Simulation summary

r2SCAN gives vacancy-mediated migration of gold in NbAl3 in I4/mmm (substituting for Al, as a complex with a vacant Al site) (remark: not checked against measurements; activation energies built on it missed their lab check) a migration energy in the (001) plane of 1.65 eV, an upper bound on the migration barrier for three-dimensional diffusion of 1.89 eV and an energy of the highest solute–vacancy exchange transition state above the lowest-energy solute–vacancy pair of 1.65 eV.
r2SCAN+rVV10 predicts that a magnesium adatom on iridium (111) (remark: this method missed its lab check on barriers) has an Ed (hopping, easiest direction) of 0.128 eV.